First-principles data

| crystal | space group | system | theory | remark | result | experimental value |
|---|---|---|---|---|---|---|
| C$_3$H$_9$In | P4$_2$/n | at p = 3 GPa | DFT-LDA | - | electron effective mass m* 0.82 m_0 | - |
| magnesium cadmium germanide MgCdGe | F$\bar{4}$3m | - | HSE06 hybrid DFT | - | enthalpy of formation -0.12 eV per atom | - |
| Ca2CoCuO4 | Immm | Immm order with 50% unlike pairs | r2SCAN+rVV10 | - | electronic density of states near the Fermi level (within about 0.4 eV) 0.322 states/eV per atom; spin polarisation in the vicinity of the Fermi level -67.36 %; largest local spin magnetic moment μ$_{spin}$ 2.603 μB | - |
| In-Co-Sn compound In$_2$CoSn | F$\bar{4}$3m | - | HSE06 hybrid DFT | - | electronic density of states near the Fermi level (within about 0.2 eV) 0.681 states/eV per atom; Fermi velocity averaged over the Fermi surface 6.456 10⁵ m/s | - |
| magnesium tin nitride MgSn$_4$N$_5$ | Immm | - | PET-MAD-S 1.6 (machine-learned potential) | - | volume 12.9 Å^3/atom | - |
| Hf-Fe compound Hf$_3$Fe | Pnma | - | DFT-LDA | doubtful: it includes the strain energy of another functional's geometry | energy per atom referenced to the Cmcm structure 16.03 meV atom⁻¹ | - |
| Al$_3$Mg$_3$O$_{14}$Si$_2$Ta | P321 | - | HSE06 hybrid DFT | - | enthalpy of formation -2.95 eV per atom | - |
| potassium vanadium bromide K$_2$VBr$_6$ | Fm$\bar{3}$m | treated as non-magnetic | optB88-vdW | doubtful: it includes the strain energy of another functional's geometry | energy difference E − E$_{FM}$ (reference initialized as FM) 220.6 meV per V atom | - |
| Fe-Al compound Fe$_3$Al | I4/mmm | treated as non-magnetic | r2SCAN meta-GGA | doubtful: it includes the strain energy of another functional's geometry | relative energy vs. the run started from ferromagnetic order 765.3 meV per Fe atom | - |
| LaY2Co2B2O3 | I4/mmm | +1% biaxial strain in the (001) plane | r2SCAN meta-GGA | - | unit cell dimension a 3.560 Å; c-axis length 20.11 Å; calculated density 6.569 g/cc; average nearest-neighbor distance ⟨d$_{NN}$⟩ 2.064 Å; distance from yttrium to the closest atom in its first coordination shell 2.554 Å; longest Y bond length in the first coordination shell 2.841 Å | - |
| zinc-blende GaN | - | uniaxial strain ε = -0.8% along [110] | HSE06 hybrid DFT | - | electron effective mass m* 0.20 m_0 | unstrained GaN (zincblende, F-43m): electron mass = 0.15 m_e |
| A15 Nb$_3$Si | Pm$\bar{3}$n | - | MN15-L | - | electronic density of states near the Fermi level (within about 0.2 eV) 1.266 states/eV per atom | - |